DFT results

With ωB97X-D3(BJ), we obtain for the first-order saddle point on the gas-phase protolysis pathway from SiH2I2 + (CH3)2NNH2 to SiHI2NHN(CH3)2 + H2 (singlet PES) a Si-H distance (breaking bond) of 1.77 Å, a Si-H Mayer bond order (breaking bond) of 0.52, a H-N distance (breaking bond) of 1.26 Å, a H-N Mayer bond order (breaking bond) of 0.40, a Si-N distance (forming bond) of 1.84 Å and a Si-N Mayer bond order (forming bond) of 0.84.
Calculations on the second transition state in the aqueous cleavage of the Si-H bond of Si(OH)3-H by acid hydrolysis with H3O⁺ (3 further explicit waters, etchant at 1 mol/L, associative path; at this point: H transfer) with B3LYP-D4/C-PCM (remark: a structure keeps a stray imaginary mode) yield a Si-H distance (bond to the leaving group) of 1.469 Å and a magnitude of the imaginary frequency of 485 cm-1.
Calculations on the reactant complex of the gas-phase insertion SiH(CH3)3 + GeH2 → CH3Si(CH3)2GeH3 (singlet) with ωB97X-D3(BJ) yield a Si-H distance (bond that the reaction breaks) of 1.56 Å, a Si-H Mayer bond order (bond that the reaction breaks) of 0.62, a Si-Ge distance (bond that the reaction forms) of 3.01 Å, a Si-Ge Mayer bond order (bond that the reaction forms) of 0.27, a Ge-H distance (bond that the reaction forms) of 1.79 Å and a Ge-H Mayer bond order (bond that the reaction forms) of 0.32.
Calculations on the initial complex formed between SiH2I2 and GeH2 in the gas phase en route to the insertion product GeH3SiHI2 (calculated as a singlet) with ωB97X-D3(BJ) yield a Si-H distance (bond that the reaction breaks) of 1.47 Å, a Si-H Mayer bond order (bond that the reaction breaks) of 0.94, a Si-Ge distance (bond that the reaction forms) of 3.57 Å, a Si-Ge Mayer bond order (bond that the reaction forms) of 0.08, a Ge-H distance (bond that the reaction forms) of 3.49 Å and a Ge-H Mayer bond order (bond that the reaction forms) of 0.00.